Computed values

1. CaCO3 (space group P3221), gap: HSE06, wavelength: 589, thickness: 500: r²SCAN calculated Kane energy of the transition across the least direct gap 0.04 eV
2. orthorhombic TlHg2GaSe4 (space group #23), gap: HSE06, wavelength: 589, thickness: 500: r²SCAN calculated Kane energy of the transition across the least direct gap 0.64 eV
3. monoclinic NaTl2LuF6 (space group #12), gap: HSE06, wavelength: 589, thickness: 500: r²SCAN calculated Kane energy of the transition across the least direct gap 2.93 eV
4. NaSn3SbTe5 (space group R3m), gap: HSE06, wavelength: 589, thickness: 500: r2SCAN+rVV10 calculated Kane energy of the transition across the least direct gap 0.26 eV
5. rhombohedral barium nitride hydride (space group #166), gap: HSE06, wavelength: 589, thickness: 500: r2SCAN+rVV10 calculated Kane energy of the transition across the least direct gap 0.04 eV
6. KP4N7 (space group Pnma), gap: HSE06, wavelength: 589, thickness: 500: r²SCAN calculated Kane energy of the transition across the least direct gap 0.00 eV
7. Tl2MgO4 (space group P4122), gap: HSE06, wavelength: 808, thickness: 500: r²SCAN calculated Kane energy of the transition across the least direct gap 0.09 eV
8. Pb2ZrVO6 (space group I4mm), gap: HSE06, wavelength: 589, thickness: 500: r2SCAN+U calculated Kane energy of the transition across the least direct gap 0.00 eV
9. cubic Ba2ScVO6 (space group #225), gap: HSE06, wavelength: 589, thickness: 500: r2SCAN+rVV10 calculated Kane energy of the transition across the least direct gap 0.00 eV
10. orthorhombic Ga4SeS5 (space group #25), gap: HSE06, wavelength: 589, thickness: 500: r2SCAN+rVV10 calculated Kane energy of the transition across the least direct gap 0.31 eV
11. rhombohedral perovskite lanthanum gallate, gap: HSE06, wavelength: 589, thickness: 500: r²SCAN calculated Kane energy of the transition across the least direct gap 2.38 eV
12. Ca2CdSnS4 (space group Pmm2), gap: HSE06, wavelength: 589, thickness: 500: r²SCAN calculated Kane energy of the transition across the least direct gap 3.86 eV
13. monoclinic La3BiS6 (space group #11), gap: HSE06, wavelength: 589, thickness: 500: r2SCAN+rVV10 calculated Kane energy of the transition across the least direct gap 0.00 eV